Calculated properties

With r2SCAN+rVV10, we obtain for a (1 1 0) slab of columbite MgNb<sub>2</sub>O<sub>6</sub> a surface formation energy of 1.33 J/m2.
With DFT-r2SCAN, we obtain for a (0 1 1) slab of La<sub>3</sub>Pd<sub>3</sub>Al (Cmcm, No. 63) a surface formation energy of 1.04 J/m2.